Simulation summary

The mean line of the regular Si atoms 3 to 5.5 Å from the metal in the amorphous SiO2 in a stack of amorphous SiO₂ capacitor with TaN(001) electrodes and 4.0 excess O atoms per nm² was studied in r²SCAN ΔSCF (remark: one small model of the interface; the oxide's binding energies are probably too high), where its BE(Si 2p) from the Fermi level after calibration against a single measured line equals 103.53 eV.